First-principles data

At the r²SCAN level, the (100) facet of Ni$_2$GaO$_4$ (Pmma) shows a surface energy γ of 1.5 J m-2.
According to r²SCAN, Li$_2$GeSe$_3$ (Amm2) has a density of 4.06 g/cm³, an energy relative to competing phases of 4 meV atom⁻¹ and a cohesive energy (E$_{coh}$) of 3.34 eV atom⁻¹.
At the r2SCAN+rVV10 level, NiSeS (P3m1) shows a volume of 17 Å3/atom.
At the Boltzmann equation in the hybrid HSE06 level, Ni$_4$MnO$_5$ (R$\bar{3}$m) (temperature: 300, grain: 20) (remark: without scattering by spins) shows a mean phonon thermal conductivity at room temperature from Boltzmann transport with the HSE06 hybrid functional of 20.52 W/m·K, a phonon thermal conductivity κ$_{ph}$ in the direction where it is lowest, from the Boltzmann equation with HSE06 at room temperature of 20.29 W/m·K, a κ$_{ph}$ anisotropy ratio (max/min, 300 K, HSE06-BTE) of 1.03 and an average lattice thermal conductivity at room temperature for a grain size of 20 nm (HSE06) of 7.6 W/m·K.